DFT results

## hexagonal AlCuV₄C₂ in P6̄m2, no. 187
r2SCAN results
ε_1 at 633 nm: -0.54
imaginary part of the dielectric constant at a wavelength of 633 nm: 17

## trigonal Y₃Se₂S in P3̄m1, no. 164
r2SCAN results
ε_1 at 633 nm: -5.9
imaginary part of the dielectric constant at a wavelength of 633 nm: 2.3

## tetragonal Ga₈CoEr₂ in P4/mmm, no. 123
r2SCAN results
ε_1 at 633 nm: -3.8
imaginary part of the dielectric constant at a wavelength of 633 nm: 33

## CaMg6Zn2 in P4/mmm
r2SCAN results
ε_1 at 633 nm: -23
imaginary part of the dielectric constant at a wavelength of 633 nm: 16

## tetragonal Pt₆MgSc in P4/mmm, no. 123
r2SCAN results
ε_1 at 633 nm: 5.1
imaginary part of the dielectric constant at a wavelength of 633 nm: 21

## orthorhombic Rh₅Ru₂V in Fmm2, no. 42
r2SCAN results
ε_1 at 633 nm: -15
imaginary part of the dielectric constant at a wavelength of 633 nm: 47

## orthorhombic In₃Sc₄Si in Pmm2, no. 25
r2SCAN results
ε_1 at 633 nm: 4.8
imaginary part of the dielectric constant at a wavelength of 633 nm: 14

## hexagonal close-packed thulium
r2SCAN results
ε_1 at 633 nm: 2.4
imaginary part of the dielectric constant at a wavelength of 633 nm: 18

## orthorhombic PtRuNb₁₄ in Cmmm, no. 65
r2SCAN results
ε_1 at 633 nm: -12
imaginary part of the dielectric constant at a wavelength of 633 nm: 28

## orthorhombic CuCaSrSi₃ in Fmmm, no. 69
r2SCAN results
ε_1 at 633 nm: 10
imaginary part of the dielectric constant at a wavelength of 633 nm: 13

## trigonal MgLa₂S₃ in P3̄m1, no. 164
r2SCAN results
ε_1 at 633 nm: -3.4
imaginary part of the dielectric constant at a wavelength of 633 nm: 4.1

## CsCl-type cobalt monosilicide in Pm3̄m, no. 221
r2SCAN results
ε_1 at 633 nm: 3.9
imaginary part of the dielectric constant at a wavelength of 633 nm: 18

## BaAgAu4In2 in R-3m
r2SCAN results
ε_1 at 633 nm: -9.7
imaginary part of the dielectric constant at a wavelength of 633 nm: 25

## orthorhombic InAgZrMg in Pmmm, no. 47
r2SCAN results
ε_1 at 633 nm: 2.3
imaginary part of the dielectric constant at a wavelength of 633 nm: 11

## Zr4PdAs in P4/mcc
r2SCAN results
ε_1 at 633 nm: -1.5
imaginary part of the dielectric constant at a wavelength of 633 nm: 23

## hexagonal LaBaS₂ in P6₃/mmc, no. 194
r2SCAN+rVV10 results
ε_1 at 633 nm: 1.8
imaginary part of the dielectric constant at a wavelength of 633 nm: 1.8

## rhombohedral Rh₇Sr₃B₂ in R3̄m, no. 166
r2SCAN results
ε_1 at 633 nm: -8.3
imaginary part of the dielectric constant at a wavelength of 633 nm: 14

## monoclinic TaTiF in Cm, no. 8
r2SCAN+rVV10 results
ε_1 at 633 nm: 4.0
imaginary part of the dielectric constant at a wavelength of 633 nm: 15

## La2PdCu5 in Cmcm
r2SCAN results
ε_1 at 633 nm: -5.8
imaginary part of the dielectric constant at a wavelength of 633 nm: 14

## rhombohedral Sn₆Pt₅Mg₄ in R3m, no. 160
r2SCAN results
ε_1 at 633 nm: -9.9
imaginary part of the dielectric constant at a wavelength of 633 nm: 7.0

## cubic Zn₄Ir in Im3̄m, no. 229
r2SCAN results
ε_1 at 633 nm: 7.4
imaginary part of the dielectric constant at a wavelength of 633 nm: 12

## orthorhombic IrRh₄Cr in Cmmm, no. 65
r2SCAN results
ε_1 at 633 nm: -23
imaginary part of the dielectric constant at a wavelength of 633 nm: 42

## orthorhombic Zn₅Sr in Cmcm, no. 63
r2SCAN results
ε_1 at 633 nm: 1.9
imaginary part of the dielectric constant at a wavelength of 633 nm: 25

## orthorhombic ZnSr₂Ge₃ in Fmmm, no. 69
r2SCAN results
ε_1 at 633 nm: 6.0
imaginary part of the dielectric constant at a wavelength of 633 nm: 9.6